Calculated properties

## model structure 2 for the SiO₂-on-Si(001) system, Si atom (bonded to 1 F at 1.61 Å and 3 Si at 2.31 to 2.42 Å; bonded to the added F; 1.5 Å into the Si from the interface) at an O vacancy with added 2 F (charge 0; 0.4 Å into the amorphous SiO2 from the interface) in a stack
PBEsol ΔSCF on HSE06 geometries results
remark: atoms' shifts narrowly missed their lab check; one small model of the interface; the frozen core made Si's shifts 12% too large in test molecules
ΔE_B(Si 2p) relative to the same atom in the defect-free system: -0.08 eV
Si 2p chemical shift due to initial-state effects, relative to the same atom in the defect-free system: -0.14 eV
final-state term of ΔE_B(Si 2p) relative to the same atom in the defect-free model: 0.06 eV